First-principles data

CdRhF6 in R-3; SevenNet-0 (machine-learned potential); formation energy: -1.74 eV per atom
Ba2Al3GaSe8 in Pm; HSE; formation energy: -1.44 eV per atom
MnAu5 in Cmmm; LAK (remark: doubtful: it includes the strain energy of another functional's geometry); formation energy: -0.08 eV per atom
ordered Ta0.5Nb0.5W3 in P4/mmm; DFT-LDA (remark: doubtful: it includes the strain energy of another functional's geometry); formation energy: -0.07 eV per atom
Ba2N in R-3m; HSE06+D3(BJ); formation energy: -0.55 eV per atom
ZrSe5 in Cmcm; MS2 (remark: doubtful: it includes the strain energy of another functional's geometry); formation energy: -0.76 eV per atom
BaCa2Ag2Ga2 in R-3m; rSCAN (remark: doubtful: it includes the strain energy of another functional's geometry); formation energy: -0.35 eV per atom
Y3ScO6 in R-3; GGA-PBEsol; formation energy: -3.70 eV per atom
KSeO2F in P21/m; r²SCAN; formation energy: -1.68 eV per atom
Sn2GeSi5 in Cmm2; GGA-PBEsol; formation energy: 0.10 eV per atom
TiTaMo5 in Fmm2; BEEF-vdW; formation energy: -0.06 eV per atom
HfZrAsP in P-6m2; GGA-PBEsol; formation energy: -1.35 eV per atom
GaPbBi2 in Fm-3m; r²SCAN; formation energy: 0.22 eV per atom
Na2TeO4 in Cmcm; revTPSS (remark: doubtful: it includes the strain energy of another functional's geometry); formation energy: -1.34 eV per atom; vs lab value: Na2TeO4 (phase not stated): formation enthalpy -1.94 eV/atom (298 K)
Cd2PbSe2Te in P3m1; MACE-MPA-0 (machine-learned potential); formation energy: -0.48 eV per atom
BaIn4Sb2 in C2/m; HSE (remark: doubtful: it includes the strain energy of another functional's geometry); formation energy: -0.33 eV per atom
Nb2Sn in P63/mmc; RPA@r²SCAN (remark: doubtful: it includes the strain energy of another functional's geometry); formation energy: -0.11 eV per atom
La4In2O in I4/mmm; MACE-MPA-0 (machine-learned potential); formation energy: -1.13 eV per atom
TiMnCo4Pb2 in P4/nmm; AM05 (remark: doubtful: it includes the strain energy of another functional's geometry); formation energy: 0.10 eV per atom
BaCaHf2O6 in Amm2; r²SCAN; formation energy: -3.68 eV per atom
ordered Mo0.5W0.5Te2 in P-6m2; DFT-LDA (remark: doubtful: it includes the strain energy of another functional's geometry); formation energy: -0.19 eV per atom
TiCo2NiSi4 in Pm; SevenNet-0 (machine-learned potential); formation energy: -0.52 eV per atom
GaGeS3 in P-31m; r²SCAN+D3(BJ); formation energy: -0.55 eV per atom
GdHgGa in P63/mmc; r²SCAN; formation energy: -0.56 eV per atom